Simulation summary

zinc-blende GaSb (space group F-43m), F on Sb's site; DFT-HSE06; nearest-neighbour F–Ga distance, charge state +2: 2.04 Å; F displacement from the ideal lattice site, charge state +2: 0.98 Å; nearest-neighbour F–Ga distance, charge state 0: 2.04 Å; F displacement from the ideal lattice site, charge state 0: 1.18 Å; nearest-neighbour F–Ga distance, charge state -2: 1.91 Å; F displacement from the ideal lattice site, charge state -2: 1.24 Å
α-GaN, F_{N}; DFT-r2SCAN; nearest-neighbour F–Ga distance, charge state +2: 2.18 Å; F displacement from the ideal lattice site, charge state +2: 0.02 Å; nearest-neighbour F–Ga distance, charge state 0: 1.94 Å; F displacement from the ideal lattice site, charge state 0: 1.13 Å